Computed values

According to SG4, Ge replacing Al (Ge_Al) in BiAlSr2O6 [P21/c] (1/4 substitution) (remark: doubtful: it includes the strain energy of another functional's geometry) has a substitution energy of 2.76 eV. According to r2SCAN+rVV10, Zr replacing Bi (Zr_Bi) in a sheet of Bi2MgTe4 (1/8 substitution) (remark: doubtful: it includes the strain energy of another functional's geometry) has a substitution energy of -1.27 eV. According to mBEEF, Pd substituting for Si (site 3 of 3) in BaSi2 [Pnma] (1 in 16) (remark: doubtful: it includes the strain energy of another functional's geometry) has a substitution energy of 0.76 eV. According to WC, Hg substituting for Zn in Cd2ZnWO6 [P21/c] (1 in 4) (remark: doubtful: it includes the strain energy of another functional's geometry) has a substitution energy of 2.85 eV. According to DFT (r2SCAN), Cl replacing S (Cl_S) (3-fold site) in Zn2PbCs2S4 [C2/m] (1/12 substitution) has a substitution energy of 0.73 eV. At the hybrid DFT (HSE06) level, Ru replacing Mg (Ru_Mg) in α-magnesium nitride (1/24 substitution) shows a substitution energy of 4.17 eV. According to hybrid DFT (HSE06), Hg replacing In (Hg_In) (site 1 of 2) in Al5In2As7 [R3m] (1/6 substitution) (remark: doubtful: it includes the strain energy of another functional's geometry) has a substitution energy of 1.49 eV. At the r2SCAN+SOC level, La replacing Sr (La_Sr) (18-fold site) in In2Ag9Sr3 [C2/m] (1/6 substitution) (remark: doubtful: it includes the strain energy of another functional's geometry) shows a substitution energy of 0.04 eV. At the DFT-PBEsol level, Zn substituting for Mg in Rb2MgMnF6 [P4/mmm] (1 in 4) (remark: not the ground state) shows a substitution energy of 3.60 eV. According to r2SCAN+SOC, Si substituting for In in La3InO [R-3m] (1 in 7) (remark: doubtful: it includes the strain energy of another functional's geometry) has a substitution energy of 0.60 eV. At the PET-MAD-S 1.6 (machine-learned potential) level, Zr replacing Ta (Zr_Ta) in Mo2W4VTa [P-4m2] (1/4 substitution) shows a substitution energy of 0.55 eV. According to PET-OMAD-S (machine-learned potential), Cd replacing Na (Cd_Na) in Cu2NaK3As2 [Pm] (1/4 substitution) has a substitution energy of 0.88 eV. According to DFT-PBEsol, Sn replacing Al (Sn_Al) in Al2CuRh3 [P4/mmm] (1/8 substitution) has a substitution energy of 1.33 eV. According to DFT-PBEsol, S replacing As (S_As) (site 1 of 3) in Sn2AgAs3 [Cc] (1/18 substitution) has a substitution energy of -0.02 eV. According to PBEsol+D3(BJ), Si replacing Al (Si_Al) in AlCa2GeP [P-1] (1/6 substitution) (remark: doubtful: it includes the strain energy of another functional's geometry) has a substitution energy of 0.54 eV. According to DFT (r2SCAN), Al replacing Si (Al_Si) (site 2 of 2) in Ti5Si4 [P41212] (1/16 substitution) has a substitution energy of 1.25 eV.